According to r2SCAN on HSE06 geometries, Hf on Al's site next to interstitial N in wurtzite AlN (space group P63mc) (charge +1, spin 1/2, about C1 symmetry, nucleus: N with 1 N at 1.34 Å, 2 Al at 1.86 to 1.93 Å and 1 Hf at 2.14 Å, part of the defect, 1.34 Å from the atom with the most spin) (remark: in a test radical the isotropic part was over 25% off the all-electron value) has an isotropic ¹⁴N hfcc of 15.7 MHz and a nitrogen-14 anisotropic hyperfine parameter (A∥ − a)/2 of 15.8 MHz.